compound	space group	case	theory	result
Sn2SiGe3	P3m1	O_i^0 defect, 24-atom supercell, elemental reference states	GGA-PBEsol	E_f -2.14 eV
In2Ga2AlP5	R3m	-	MACE-MPA-0 (machine-learned potential)	formation energy from the elements -0.36 eV atom⁻¹
Ga4TeSe2S	P2/m	-	PBE0@PBE	computed VBM–CBM gap 2.13 eV
NiAl2	Immm	-	GGA-PBE	atomic volume 13.5 Å³/atom